Simulation summary

Task: estimate the rSCAN result for PtLi8 (space group I4/mmm) (remark: doubtful: it includes the strain energy of another functional's geometry).
Answer: E_form -0.2 eV/atom

Q: What does vdW-DF-cx give for PbGe₂H₆ (space group #12) (remark: doubtful: the gap is so narrow that the bands may be crossed or inverted)?
A: The theoretical band gap is 0.1 eV.

Task: estimate the HSE06 hybrid DFT result for CoPb₂TeO₆ (space group #148) (+3.6% uniaxial strain along [0001], other dimensions held).
Answer: mean nearest-neighbour (NN) spacing 2.086 Å, distance from tellurium to the closest atom in its first coordination shell 1.932 Å and distance from tellurium to the furthest atom in its first coordination sphere 1.932 Å

Task: estimate the HSE06+D3(BJ) result for Zr₃S₂Se₂Te₂ (space group #156) (P3m1 order with 17% unlike pairs).
Answer: DOS near EF (about ±0.4 eV) 0.163 states/eV per atom

Q: What does PET-OMat-S (machine-learned potential) give for SnZn₂PbSe₄ (space group #47)?
A: The E_form is -0.3 eV/atom.

Task: estimate the r2SCAN meta-GGA result for Ru₃NbO₈ (space group #12) (+2% biaxial strain in the (001) plane).
Answer: lattice parameter a 9.395 Å, cell parameter along the b axis 6.243 Å, lattice parameter c 4.478 Å, crystallographic density Dx 6.628 g cm⁻³, mean nearest-neighbour (NN) spacing 1.972 Å and distance from niobium to the closest atom in its first coordination shell 1.988 Å

Task: estimate the DFT (PBEsol) result for AuRbF₆ (space group #166).
Answer: average volume per atom 17 Å³/atom

Q: What does r2SCAN meta-GGA give for BaNaSeF (space group P4/nmm)?
A: The E_form is -2.6 eV/atom.